{"compound": "W4S3O5", "system": "neutral vacant sulfur site (Va(S)) (site 1 of 2) in a sheet, 36-atom supercell", "method": "PBE", "remark": "doubtful", "ionization potential [eV]": 5.2}
{"compound": "(11-20) Cu2InScO4 surface", "space_group": "#164", "system": "6.6 Å slab", "method": "PBE", "ionization potential [eV]": 4.6}